First-principles data

Within MACE-MPA-0+D3(BJ) (machine-learned potential), BaPbHfZrO6 (Pmmm) (-1% uniaxial strain along [010]) is found to have a strain energy of 0.977 meV/atom and a uniaxial tensile stress (negative in compression) of -2.138 GPa. A 2D form of WSSe (-1% in-plane biaxial strain) was studied in Stillinger-Weber (force field), where its strain energy equals 2.909 meV/atom and its mean in-plane 2D stress (positive = tensile) equals -1.602 N/m. In2AlN2As (Pm) (-0.8% biaxial strain in the (010) plane) was studied in MACE-MPA-0 (machine-learned potential), where its strain energy equals 1.111 meV/atom and its mean biaxial stress (tension positive) equals -1.278 GPa. orthorhombic Au$_2$In (#38) ((001) plane strained biaxially by +3%) was studied in PET-MAD-S 1.6 (machine-learned potential), where its strain energy equals 3.978 meV/atom and its mean biaxial stress (tension positive) equals 1.115 GPa.